[PW91] hcp elemental ruthenium: density of states within about 0.2 eV of the Fermi level = 0.812 states/eV per atom, mean Fermi velocity = 6.729 10⁵ m/s
[r2SCAN meta-GGA] ZrAl2O5 (Cmcm): elastic Debye temperature = 639.8 K
[PET-OMAD-S (machine-learned potential)] TaHf3Se7Te (P3m1), neutral Ta self-interstitial (Ta_i), 36-atom cell, from the pure elements (remark: doubtful: it includes the strain energy of another functional's geometry): defect formation energy = 1.16 eV
[SevenNet-l3i5 (machine-learned potential)] Sc2Ge2Te5 (P-3m1), neutral Sc vacancy, 36-atom cell, from the pure elements (remark: doubtful: it includes the strain energy of another functional's geometry): defect formation energy = 3.84 eV